Computed values

* Mo2GaC MAX phase in P63/mmc, No. 194, -1% uniaxial strain along [1-100]: HSE06 (remark: without LO-TO splitting) highest Γ-point phonon frequency 655 cm⁻¹
* TiIrRhPt in Pmmm, No. 47, -3% uniaxial strain along [100]: r2SCAN (remark: without LO-TO splitting) highest Γ-point phonon frequency 228 cm⁻¹
* AsOF in P-1, No. 2, at 4 GPa: r2SCAN+D3(BJ) (remark: without LO-TO splitting) highest Γ-point phonon frequency 695 cm⁻¹
* L12 Pd3Sn in Pm-3m, No. 221, +3.6% biaxial strain in the (001) plane, other dimensions held: AM05 (remark: without LO-TO splitting) highest Γ-point phonon frequency 177 cm⁻¹
* LaRu2SiAs in I4mm, at 2 GPa: PBEsol (remark: without LO-TO splitting) highest Γ-point phonon frequency 384 cm⁻¹
* WSiO4 in I41md, No. 109: r2SCAN (remark: without LO-TO splitting) highest Γ-point phonon frequency 933 cm⁻¹
* Pt4ZnGa3Ge4 in P-43m, No. 215: r2SCAN (remark: without LO-TO splitting) highest Γ-point phonon frequency 198 cm⁻¹
* ScZr4TiSi4 in P4/m, No. 83: PET-OMat-S (machine-learned potential) (remark: without LO-TO splitting) highest Γ-point phonon frequency 401 cm⁻¹
* Ca2AuAs in Fm-3m: LDA (remark: without LO-TO splitting) highest Γ-point phonon frequency 201 cm⁻¹
* WRuN in P2/m, No. 10: PBEsol (remark: without LO-TO splitting) highest Γ-point phonon frequency 660 cm⁻¹
* fluorine in C2/m, No. 12: r2SCAN+D3(BJ) (remark: without LO-TO splitting) highest Γ-point phonon frequency 1035 cm⁻¹
* ordered Pb2HgSe2.5Te0.5 in P-3m1, No. 164: MACE-MPA-0 (machine-learned potential) (remark: without LO-TO splitting) highest Γ-point phonon frequency 161 cm⁻¹
* B3N2Sb in P3m1: MACE-MPA-0 (machine-learned potential) (remark: without LO-TO splitting) highest Γ-point phonon frequency 931 cm⁻¹
* HfMoS3Te in P3m1, at 3 GPa: r2SCAN+D3(BJ) (remark: without LO-TO splitting) highest Γ-point phonon frequency 447 cm⁻¹
* ordered In0.25Ga0.75P0.5Sb0.5 in P3m1, No. 156, on the lattice of InAl3P2Sb2: r2SCAN (remark: without LO-TO splitting) highest Γ-point phonon frequency 345 cm⁻¹
* Ge3H12GaN in R3m, No. 160: PET-MAD-S 1.6+D3(BJ) (machine-learned potential) (remark: without LO-TO splitting) highest Γ-point phonon frequency 2160 cm⁻¹
* LaHgHfSb3 in P21/m, No. 11: r2SCAN (remark: without LO-TO splitting) highest Γ-point phonon frequency 159 cm⁻¹
* HfPt4 in I4/m, No. 87: SevenNet-l3i5 (machine-learned potential) (remark: without LO-TO splitting) highest Γ-point phonon frequency 153 cm⁻¹
* SrPbCu2Sb2 in P-3m1: PET-OMat-S (machine-learned potential) (remark: without LO-TO splitting) highest Γ-point phonon frequency 175 cm⁻¹
* ordered GaAs0.25Sb0.75 in P3m1, No. 156, on the lattice of In4AsSb3: PET-OMat-S (machine-learned potential) (remark: without LO-TO splitting) highest Γ-point phonon frequency 180 cm⁻¹
* TiMo5Sb2 in P-4m2, No. 115: HSE06 (remark: without LO-TO splitting) highest Γ-point phonon frequency 286 cm⁻¹
* LaPbSbO6 in P312, No. 149, +1% biaxial strain in the (11-20) plane: r2SCAN (remark: without LO-TO splitting) highest Γ-point phonon frequency 651 cm⁻¹
* Ca2MgNBi in P4/mmm, No. 123: r2SCAN (remark: without LO-TO splitting) highest Γ-point phonon frequency 407 cm⁻¹
* In2Al2P3As in P-4m2: PBEsol+D3(BJ) (remark: without LO-TO splitting) highest Γ-point phonon frequency 424 cm⁻¹
* IrSF in P3m1, at 4 GPa: optPBE-vdW (remark: without LO-TO splitting) highest Γ-point phonon frequency 462 cm⁻¹
* ordered CaCuP0.5As0.5 in P-6m2, No. 187, +1.6% uniaxial strain along [1-100]: r2SCAN (remark: without LO-TO splitting) highest Γ-point phonon frequency 267 cm⁻¹
* MoPd3 in P63/mmc: HSE06 (remark: without LO-TO splitting) highest Γ-point phonon frequency 240 cm⁻¹
* ordered CuSn0.5Ge0.5Te2 in I-42m, No. 121: HSE06 (remark: without LO-TO splitting) highest Γ-point phonon frequency 183 cm⁻¹
* GaAl4N2As3 in R3m, No. 160: PET-MAD-S 1.6 (machine-learned potential) (remark: without LO-TO splitting) highest Γ-point phonon frequency 731 cm⁻¹
* GaAl2As3 in P3m1, No. 156, +0.8% biaxial strain in the (11-20) plane: PBEsol (remark: without LO-TO splitting) highest Γ-point phonon frequency 364 cm⁻¹
* WVSi2C4 in P3m1, No. 156: PBEsol (remark: without LO-TO splitting) highest Γ-point phonon frequency 786 cm⁻¹
* WPt2In in P4/mmm: HSE12s+SOC (remark: without LO-TO splitting) highest Γ-point phonon frequency 158 cm⁻¹